Li$_2$PuF$_8$ [I4/mmm] was studied in r2SCAN+U, where its nearest neighbours (Pu–F) equals 2.11 Å and its nearest neighbours (Li–F) equals 2.22 Å.
Ba$_2$Ag$_3$SnSb$_4$ [P-4m2] was studied in r2SCAN+rVV10, where its nearest neighbours (Ag–Sb) equals 2.75 Å, its nearest neighbours (Sn–Sb) equals 2.92 Å and its nearest neighbours (Ba–Sb) equals 3.66 Å.
Within r²SCAN, CeTcMnSi2 [I-4m2] is found to have a nearest neighbours (Mn–Si) of 2.44 Å, a nearest neighbours (Tc–Si) of 2.44 Å and a nearest neighbours (Ce–Si) of 3.13 Å.
Y$_3$Co$_7$B$_2$ [P6$_3$/mmc] was studied in r²SCAN, where its nearest neighbours (Co–B) equals 2.07 Å, its nearest neighbours (Co–Co) equals 2.53 Å, its nearest neighbours (Y–B) equals 2.93 Å and its nearest neighbours (Y–Co) equals 2.93 Å.